Calculated properties

crystal & case & theory & remark & energy of an S = 1 state with respect to the S = 0 state [eV] \\
\hline
vacuum-separated HfO₂ (110) slab containing 7 cation planes and constructed from the non-centrosymmetric orthorhombic structure (space group Pca2_1) & polar axis [001], no adsorbates & r2SCAN+rVV10 & not checked against measurements; rough & 4.3 \\
isolated slab of 6 cation layers cut parallel to the (001) plane of β-Ga₂O₃ (space group C2/m) & Miller indices referred to a 12.2 × 3.0 × 5.8 Å cell, 2×1 surface cell, 2 HCl adsorbed per 37 Å² cell on each surface & r2SCAN+rVV10 & not checked against measurements; rough & 3.8 \\
free-standing (010) slab of monoclinic (P21/c) ZrO₂ with 6 cation layers & O adatoms bound as peroxide, 1 per 27 Å² on each surface & r2SCAN+rVV10 & not checked against measurements; rough & 4.2 \\
a free-standing (010) film of 6 cation layers cut from monoclinic (P21/c) Hf0.5Zr0.5O2 & Hf and Zr in alternate planes, with 2 × (O added as a peroxide) on each face per 27 Å² cell & r2SCAN+rVV10 & not checked against measurements; rough & 4.1 \\